First-principles data

[r2SCAN meta-GGA] Sr₂Mn₃As₂O₂ in I4/mmm, no. 139, (114)-oriented surface, outermost layer SrAs, subsurface Mn₂O₂: work function = 2.9 eV
[r2SCAN with HSE06 band edges] Cd₂ZnO₃ in Imm2, no. 44, Li dopant on a Zn site (LiZn), at the chemical potential limit most favorable to the defect: formation energy E_f of the defect with charge +1 for a Fermi level at the top of the valence band = 1.66 eV, formation energy E_f of the defect with charge -1 for a Fermi level at the top of the valence band = 2.14 eV